First-principles data

1. individual Zn atom on a substrate-free, vacancy-free h-BN single layer, where it lands, in a periodic sheet of 72 atoms: HSE06+rVV10 on r²SCAN+rVV10 geometries highest occupied molecular orbital (HOMO) energy with respect to the vacuum on the atom's side of the sheet -6.16 eV, lowest unoccupied level relative to vacuum on the atom side -1.05 eV
2. Ti(CH$_{3}$)(NH)Cl$_{3}$ + H → Ti(NH)Cl$_{3}$ + CH$_{4}$ reaction with all species adsorbed on N/Ti-terminated TiN(100): RPBE//rev-vdW-DF2 (remark: this method puts whole depositions too far uphill) energy of reaction with all species adsorbed separately -1.57 eV
3. gaseous SbOF, name: fluorooxoantimony: binary-encounter-Bethe (BEB) theory on Hartree-Fock orbitals with an ωB97M-V threshold (remark: not checked against measurements) maximum of the total ionization cross section σ$_{ion}$(E) for electron collisions 6.11 Å², energy of the electron-impact ionisation cross-section maximum 86 eV
4. amorphous Ga-Zn-O with Ga:Zn = 1:5, Zn atom (neighbours O at 1.90, 1.95 and 2.00 Å; nearest metal Zn at 2.85 Å; 2.21 Å from the defect) at an O vacancy (charge +1; the missing O was bonded to 2 Ga and 1 Zn; nearest metals Ga at 1.6 Å, Ga at 1.9 Å, Zn at 2.2 Å, Zn at 3.0 Å and Zn at 3.4 Å): HSE06 on r²SCAN geometries (remark: not checked against measurements; a learned potential made the glass; the structure isn't a minimum in HSE06; the isotropic part lacks core polarization; this form is never the stable one in HSE06) ⁶⁷Zn isotropic hyperfine parameter A$_{iso}$ -2.7 MHz, smallest-magnitude principal value of the ⁶⁷Zn hyperfine tensor 1.0 MHz, ⁶⁷Zn hyperfine coupling A$_{yy}$ (intermediate-magnitude principal value) -4.3 MHz, zinc-67 principal hyperfine parameter A of largest magnitude -4.8 MHz
5. ferroelectric Pca2_1 Hf$_{0.5}$Zr$_{0.5}$O$_{2}$(001) film sandwiched between Ti-terminated TiN(111) electrodes under short-circuit conditions, 8 cation planes thick, ordered alloy, rock-salt TiN strained to fit the film, abrupt single-domain model, polarization counted from cubic fluorite, with 1 O added for each outermost cation at its top interface, polarized toward the top interface: RPBE on r²SCAN+rVV10 geometries (remark: the same calculation in HSE06 missed its lab check; a band edge is near the Fermi level in r2SCAN+rVV10, so carriers may spill into the film) φ$_{Bn}$ at the interface where P points from the electrode into the film 0.76 eV, electron barrier height for polarization directed toward the interface 0.25 eV, p-type SBH (polarization away from the interface) 3.40 eV, hole Schottky barrier height with polarization pointing toward the interface 3.91 eV
6. bare W(110), C atom (bonded to O and Ru, and to 3 W of the surface; one of 3 alike) of intact adsorbed tricarbonyl(2,3-dimethylbutadiene)ruthenium, coverage 0.88 per nm²: PBEsol ΔSCF on r²SCAN+rVV10 geometries (remark: not checked against measurements; at best metastable, as a reacted form is lower) C 1s core-level shift (work function of the adsorbate-free surface added) with respect to C bound to O and Ru in gaseous Ru(dmbd)(CO)$_{3}$ -3.07 eV
7. gaseous ZrCl3(O2CH), name: trichloro(formato)zirconium: ωB97M-V//ωB97X-D3(BJ) weight of Zr-centered 4d orbitals in the relaxed anion's excess-electron orbital 72 %, weight of Cl-centered 3p orbitals in the relaxed anion's excess-electron orbital 10 %, weight of C-centered 2p orbitals in the relaxed anion's excess-electron orbital 5 %, weight of Zr-centered 5s orbitals in the relaxed anion's excess-electron orbital 5 %, added-electron orbital character not attributable to occupied free-atom shells (geometry-optimized anion) 8 %, excess-electron orbital RMS radius (optimised anion) 1.7 Å
8. amorphous In-Zn-O with In:Zn = 1:1, O atom (neighbours Zn at 2.08 Å (which has 4 O), In at 2.11 Å (5 O), In at 2.23 Å (6 O), In at 2.25 Å (5 O)), defect-free, quenched sample 2, 1 eV broadening, energy scale calibrated to ZnO's measured peak: r²SCAN with half a core hole (remark: such values missed their lab check; a learned potential made the glass) O K-edge absorption onset at a cross section of 0.25 Mb 531.24 eV, E$_{centroid}$ (O K-edge XAS, 528–548 eV) 538.26 eV, O K-edge XAS peak position (1st of 3 peaks) 533.9 eV, energy of the 2nd of 3 maxima in the oxygen K-edge X-ray absorption spectrum 537.0 eV, O K-edge photoabsorption peak location (no. 3 of 3) 542.5 eV
9. gaseous MoF5(NCO)⁺, doublet, cation of: pentafluoro(isocyanato)molybdenum: ωB97X-D3(BJ) shortest Mo–F bond length (central atom to ligand) 1.757 Å, longest center-to-ligand Mo–F distance 1.793 Å, R_Mo–N 2.231 Å, smallest F–Mo–F valence angle 89 °, max. bond angle F-Mo-F 169 °, smallest fluorine–molybdenum–nitrogen angle 78 °
10. regular gallium-oxygen bond near the interface of amorphous HfO$_{2}$ on amorphous InGaZnO$_{4}$, 1.4 Å into the amorphous InGaZnO4 from interface 1, total charge 0, reaction: among the atoms of Ga-O + H2, a step that breaks Ga-H, Ga-H and O-H and forms Ga-H, Ga-H and O-H: HSE06 (remark: one path at one site in one model; a more direct path may be much lower; not checked against measurements) activation energy of the forward reaction 0.91 eV, reverse activation energy 1.32 eV
11. amorphous indium gallium zinc oxide with an atomic ratio of In:Ga:Zn = 1:3:6, Zn atom (bonded to 4 O at 1.95 to 2.07 Å), defect-free, quenched sample 3: r²SCAN with semicore states (remark: such values missed their lab check; a learned potential made the glass) C_Q(⁶⁷Zn) 28.6 MHz
12. Hf$_{0.5}$Zr$_{0.5}$O$_{2}$ in the polar orthorhombic (Pca2₁) phase with anion-site N (6.25%) and compensating vacancies on 3.12% of the O sites, stress-free, one quasi-random Hf16Zr16O58N4 cell, single domain, axis 1 the long one and 3 along the polarization as counted from fluorite: LDA (remark: not checked against measurements; the polar phase is strongly distorted; functionals disagree widely) piezoelectric coefficient d$_{33}$ 5.5 pm/V, thin-film piezoelectric coefficient d33,f along c, substrate-clamped 5.73 pm/V
13. the gas-phase dissociative ionization e⁻ + Mo(NtBu)2F2 → Mo(NtBu)F2 + NtBu⁺ (rearranged) + 2 e⁻: PBE0-D3(BJ)//ωB97X-D3(BJ) (remark: not checked against measurements; the double hybrid and the other functionals disagree) minimum energy thermochemically required for the reaction at 0 K 10.35 eV
14. reaction N2* → 2 N* on Al-terminated θ-CuAl2(001): harmonic transition-state theory on rev-vdW-DF2 (remark: this method missed its lab check on barriers; the surface itself rearranges) log₁₀ of the forward rate constant k$_{f}$ (s⁻¹) at 200 °C 6.0, log₁₀ of the forward rate constant k$_{f}$ (s⁻¹) at 300 °C 7.2, log₁₀ of the forward rate constant k$_{f}$ (s⁻¹) at 400 °C 8.1
15. gas-phase dissociation imidazole → C3H3N2 (SMILES C1=CN=C[N]1) + H: ωB97M-V//ωB97X-D3(BJ) (remark: not checked against measurements) bond strength (BDE, 0 K) 4.07 eV
16. amorphous SiO2 with 4.1 OH per nm², triisobutylaluminium adsorbed, 1.45 nm² cell: rev-vdW-DF2//r²SCAN+rVV10 (remark: not checked against measurements; one patch of a glass that a learned potential made; the slab has a lower form) adsorption energy for molecular (undissociated) adsorption, negative if favourable -1.31 eV